BaAu2InSn (space group I-4m2), (100) surface, 6.9 Å film by PET-OMat-S (machine-learned potential) → surface formation energy 0.5 J/m^2
(010) NiTa2Ge surface (space group P21/m), t_film = 3.6 Å by PET-OMat-S (machine-learned potential) → surface formation energy 2.1 J/m^2
(110) Cu2Au4Sr3 surface (space group C2/m), t_film = 8.3 Å by HSE12s (remark: doubtful: it includes the strain energy of another functional's geometry) → surface formation energy 0.7 J/m^2
Mg2NF (space group I41/amd), (001) surface, 5.0 Å film by PET-OMAD-S (machine-learned potential) → surface formation energy 0.9 J/m^2
(0001) Al4Rh3 surface (space group R-3m), t_film = 20.2 Å by r2SCAN → surface formation energy 1.6 J/m^2
(100) Bi2SnBa2 surface (space group Cmc21), t_film = 7.0 Å by r2SCAN → surface formation energy 0.5 J/m^2
NbNiGe (space group I4/mmm), (001) surface, 19.3 Å film by optB86b-vdW (remark: doubtful: it includes the strain energy of another functional's geometry) → surface formation energy 2.2 J/m^2
(010) ordered In0.8Ga0.2Te surface (space group Immm), t_film = 9.2 Å by PBEsol → surface formation energy 0.3 J/m^2